Simulation summary

Crystal; Case; Method; Remark; Indium-115 quadrupolar coupling C_Q [MHz]
InGaZnO4 (amorphous, low density, 5.53 g/cm³); In atom (bonded to 6 O at 2.11 to 2.40 Å), defect-free, quenched sample 4; r2SCAN with semicore states; "such values missed their lab check, which had only other elements; a learned potential made the glass"; 232